First-principles data

formula & space group & case & theory & remark & result \\
\hline
TaSi2 & P6222 & off-center F on Si's site & DFT-PBEsol & not checked against measurements & formation energy relative to the most stable F site in the extreme Ta-rich limit, where a native defect has zero formation energy 0.00 eV; formation energy relative to the most stable F site in the extreme Si-rich limit, where a native defect has zero formation energy 2.78 eV; defect formation energy relative to the lowest-energy F site, with chemical potentials halfway between their extremes 0.00 eV \\
amorphous InGaZnO4 & - & O atom (neighbours Ga at 1.88 Å (which has 4 O), Zn at 2.02 Å (3 O), Zn at 2.06 Å (5 O), In at 2.34 Å (3 O); 2.62 Å from the defect) at an O vacancy (charge 0; the missing O was bonded to 1 In, 1 Ga and 1 Zn; nearest metals In at 1.6 Å, Ga at 1.6 Å, Zn at 2.7 Å, Zn at 3.1 Å and Ga at 3.4 Å) & LAK with a full core hole on r2SCAN geometries & such values missed their lab check; a learned potential made the glass & O K-edge XAS onset shift vs. the same atom in the defect-free structure 0.32 eV; shift of the intensity-weighted mean energy of the O K-edge absorption vs. the same atom with the defect absent -0.22 eV \\
wurtzite GaN with Mg on 8.33% of the cation sites and Ti on 8.33% of the cation sites & - & stress-free, one quasi-random Ga40Mg4Ti4N48 cell, uniform polarization reversal through the layered hexagonal structure & DFT-PBEsol & the same calculation in r2SCAN+rVV10 missed its lab check; real films switch at far lower fields & theoretical intrinsic coercivity from the steepest slope of the polarization-reversal path, forward 31.3 MV/cm; intrinsic coercive field from the maximum slope of the switching path, backward 30.3 MV/cm \\
gas-phase dissociation Zr(NEtMe)3⁺ (rearranged) → Zr(NEtMe)2 + NEtMe⁺ (rearranged) & - & - & ωB97M-V//ωB97X-D3(BJ) & not checked against measurements; a ground state's spin is unsure; spin-contaminated & energy of dissociation at 0 K 4.24 eV \\
reaction CH$_3$C(O)OOH + SiH$_3$(GeH$_3$) → CH$_3$COOH + SiH$_2$(OH)(GeH$_3$) in aqueous solution & - & 1 M in pure H2O, no dissociation, no explicit solvent waters & DLPNO-CCSD(T)/CBS//B3LYP-D4 plus ωB97M-V/SMD solvation & checked against only a few measurements & ΔG$_{rxn}$ at 25 °C -419.7 kJ mol⁻¹ \\
protolysis reaction WCl$_5$(g) + CH$_3$CH(CH$_3$)OH(g) → W(CH$_3$CH(CH$_3$)O)Cl$_4$(g) + HCl(g) & - & - & ωB97M-V//ωB97X-D3(BJ) & this method missed its lab check on transition metals' reaction enthalpies; strong spin-orbit coupling is left out & ΔH$_r$(T = 298 K) -60.8 kJ mol⁻¹; reaction free energy ΔG at 100 °C and 1 bar -52.7 kJ mol⁻¹; reaction free energy ΔG at 200 °C and 1 bar -49.8 kJ mol⁻¹; reaction free energy ΔG at 300 °C and 1 bar -47.0 kJ mol⁻¹; reaction free energy ΔG at 400 °C and 1 bar -44.2 kJ mol⁻¹ \\
bond scission of adsorbed SiH$_4$ that gives SiH$_3$* and H* on copper (111) & - & - & RPBE//rev-vdW-DF2 & - & transition-state energy referenced to the vapor-phase reactant 0.40 eV \\
amorphous phase of In-Ga-Zn-O with 10:1:1 cation stoichiometry & - & O atom (bonded to 4 In at 2.11 to 2.33 Å), defect-free, melt-quenched sample 1 & r2SCAN with semicore states & such values missed their lab check; a learned potential made the glass; the sign means little, as η is near 1 & oxygen-17 quadrupolar coupling C_Q -2.24 MHz \\
gas-phase ion-pair formation e⁻ + chd → C6H7⁺ (SMILES [CH]1C=CC=CC1) + H⁻ + e⁻ & - & parent molecule: 1,3-cyclohexadiene & PBE0-D3(BJ)//ωB97X-D3(BJ) & not checked against measurements & thermodynamic threshold energy at 0 K 9.13 eV \\
H-covered Si(001)-2×1, strained by +3.0% in its plane & - & reaction PH3(g) + H* → PH2* + H2(g) (exchange with a surface group; the two bonds swap partners) at a surface Si atom, 2.51 nm² cell & RPBE//r2SCAN+rVV10 & not checked against measurements & transition-state energy relative to the adsorbed state 2.09 eV; saddle-point energy relative to the separated reactants 2.28 eV; E$_b$,rev referenced to the adsorbed products 2.34 eV; overall kinetic barrier for reaction and desorption (largest cumulative climb between any state and a later one) 2.28 eV \\
a-InGaO (In:Ga = 2:1) & - & H atom (neighbours Ga at 1.83 Å (which has 4 O), In at 2.03 Å (4 O), In at 2.43 Å (5 O); nearest O at 2.47 and 2.56 Å) at an O vacancy holding one H (charge 0; as H on metal; the missing O was bonded to 2 In and 1 Ga; nearest metals Ga at 1.9 Å, In at 2.2 Å, In at 2.3 Å, In at 3.4 Å and In at 3.5 Å) & HSE06 on r2SCAN geometries & a learned potential made the glass; this form is never the stable one in HSE06 & N$_s$↑ − N$_s$↓ in the atom's PAW sphere 0.005 electrons \\
a-InZnO (In:Zn = 1:2) & - & Zn atom (bonded to 4 O at 1.97 to 2.04 Å) (the higher in coupling of 2 such), defect-free, melt-quenched sample 2 & r2SCAN with semicore states & such values missed their lab check; a learned potential made the glass & ⁶⁷Zn C_Q 9.7 MHz \\
amorphous phase of In-Ga-Zn-O with 2:1:2 cation stoichiometry & - & In atom (bonded to 5 O; to 6 O without the defect; 2.44 Å from the defect) at an O vacancy (charge 0; the missing O was bonded to 3 In and 1 Ga; nearest metals Ga at 1.6 Å, In at 1.9 Å, In at 2.4 Å, In at 2.4 Å and Ga at 3.5 Å) & HSE06 on r2SCAN geometries & such values missed their lab check, which had only other elements; a learned potential made the glass & nuclear quadrupole interaction constant C_Q(¹¹⁵In) 120 MHz \\
gaseous cyclo[C(CH2CH3)CH2CH2CH2CH] & - & 10 Pa partial pressure, N$_2$ buffer gas at 100 Pa & unimolecular rate theory on ωB97M-V//PBE0-D3(BJ) & this method missed its lab check on main-group rates; faster routes may be missing & log10 of the upper limit to the total single-step unimolecular decomposition rate in s⁻¹ at 100 °C -22.4; log10 of the upper limit to the total single-step unimolecular decomposition rate in s⁻¹ at 200 °C -14.9; log10 of the upper limit to the total single-step unimolecular decomposition rate in s⁻¹ at 300 °C -9.6; log10 of the upper limit to the total single-step unimolecular decomposition rate in s⁻¹ at 400 °C -5.5; T at which k$_{uni}$,max = 0.01 s⁻¹ (upper bound, all one-step unimolecular decomposition channels) 510 °C \\
scandium-doped AlN, hexagonal BN-like polymorph with planarity enforced, 12.5% cation-site doping & - & zero pressure, one Al$_{42}$Sc$_6$N$_{48}$ SQS & DFT (r2SCAN) & - & a 3.348 Å; c-axis lattice parameter 4.190 Å \\
amorphous SiO$_2$ with 4.1 OH groups/nm² & - & Si atom (in C2H6NSi; bonded to H, N and C, and to O of the surface) of the adsorbed product of the step O-SiH(NMe2)2* → O-SiH(NMeCH2)* + HNMe2 (earlier: SiH(NMe2)3 binds at O-H and loses NMe2 as HNMe2), at a coverage of 0.69/nm² & PBEsol ΔSCF on r2SCAN+rVV10 geometries & not checked against measurements; one small patch, and a learned potential made the glass; the surface is metastable, as it has a lower form; the product may have lower forms & core-level Si 2p3/2 binding-energy shift (relative to Si bonded to H and 3 N in gaseous SiH(NMe2)3) 1.51 eV \\
alpha-aluminum oxide & - & point defect H$_{i}$, charge 0, spin 1/2, about S6 symmetry, nucleus: Al with 6 O at 1.89 to 1.97 Å and 1 H at 1.93 Å, 1.93 Å from the atom with the most spin, mean of 2 alike & hybrid DFT (HSE06) & this charge is never the stable one; the isotropic part lacks core polarization & a$_{iso}$(²⁷Al) -27.1 MHz; ²⁷Al dipolar hyperfine coupling b (A$_∥$ = a$_{iso}$ + 2b) 2.91 MHz \\
the Al vacancy on Al-terminated I4/mmm Al4Ca(101) & - & ideal cut, lowest-energy termination & DFT (r2SCAN) & not checked against measurements; this ideal face wouldn't be stable in equilibrium & Vineyard attempt frequency across [010] 34 THz; imaginary frequency of the transition state across [010] (absolute value) 3.1 THz \\
α-germanium & - & nearest-neighbor B$_{Ge}$–N$_{Ge}$ pair, at the measured lattice, charge 0, atom: N with 3 Ge at 1.96 Å, part of the defect & PBEsol ΔSCF on r2SCAN geometries & such values missed their lab check; one k-point can split like atoms by about 0.3 eV; less sure, as charge may have moved towards the hole & N 1s core-level binding energy shift relative to substitutional N on the Ge site in charge state -1 0.43 eV \\
clean AlN(10-10) & - & surface Al atom (bonded to 3 N, and to O of the adsorbate; level with the adsorbate-free surface's top heavy atom) beside intact adsorbed MoO2Cl2, at a coverage of 1.08/nm² & r2SCAN on r2SCAN+rVV10 geometries & partly dissociated, with a bond stretched by over 18%; at best metastable, as a reacted form is lower & Al Bader charge (ground state) 2.41 e; q$_{Bader}$(Al) with the core hole (hole charge included) 2.74 e \\
β-gallium(III) oxide & C2/m, monoclinic & point defect C$_{O}$, on O bonded to 3 Ga at 1.87 Å on average, magnetization 1 μB per cell at charge +5 and 0 μB per cell at charge +4 & DD-r2SCAN & it has rearranged away from the named sites; the same atoms are lower as another defect; an unsure charge correction; such values missed their lab check & vertical PL energy, conduction band electron captured by the defect at q = +5 1.81 eV \\
the aqueous reaction H2O + Si(OH)3(OSiF(OSi(OH)3)2) → Si(OH)4 + Si(OH)3(OSiF(OH)(OSi(OH)3)) & - & undissociated molecules at 1 mol/L in pure water, no explicit solvent & LC-ωPBE-D3(BJ)/SMD//B3LYP-D4 & checked against only a few measurements & ΔG$_{rxn}$ at 25 °C 10.5 kJ mol⁻¹ \\
bare Ru(0001) & - & tetrakis(dimethylamido)hafnium adsorbed on a full inhibitor layer of pyridine (bound by pyridine → pyridine*; 2.5 per nm²), less one molecule per cell,, 1.57 nm² cell & transition-state theory on optB88-vdW//r2SCAN+rVV10 & not checked against measurements; with estimated vibrations & Arrhenius parameter E$_a$ of molecular desorption at 250 °C 1.16 eV; log10 of the rate constant for non-dissociative desorption in s⁻¹ at 150 °C 5.3; log10 of the rate constant for non-dissociative desorption in s⁻¹ at 250 °C 8.0; log10 of the rate constant for non-dissociative desorption in s⁻¹ at 350 °C 9.7 \\
OsAl & Pm-3m, cubic & F trapped at a vacancy of Os, F neighboring 2 Al, incl. Os vacancy formation, μ_F from F$_2$(g), μ_Os from pure Os & PBEsol on rescaled r2SCAN geometries & not checked against measurements & dissolution energy neglecting zero-point vibrations -0.48 eV; solution energy E$_{sol}$ with r²SCAN ZPE -0.48 eV \\